Calculated properties

* low-density a-InGaZnO₄ model with ρ = 5.53 g·cm⁻³, In atom (neighbours O at 2.05, 2.06, 2.08 and 2.09 Å; nearest metal In at 3.21 Å; 2.26 Å from the defect) at an O vacancy (charge +1; the missing O was bonded to 1 In, 1 Ga and 1 Zn; nearest metals Ga at 1.7 Å, Zn at 1.9 Å, In at 2.3 Å, Ga at 2.8 Å and Ga at 3.3 Å): r2SCAN (remark: not checked against measurements; a learned potential made the glass; this method's Ga and In couplings were 30 to 70% too small in two measured radicals; the isotropic part lacks core polarization; this form is never the stable one in HSE06) isotropic ¹¹⁵In hyperfine coupling 172 MHz, principal ¹¹⁵In hyperfine value (smallest in size) 164 MHz, principal ¹¹⁵In hyperfine value (middle in size) 165 MHz, principal ¹¹⁵In hyperfine value (largest in size) 188 MHz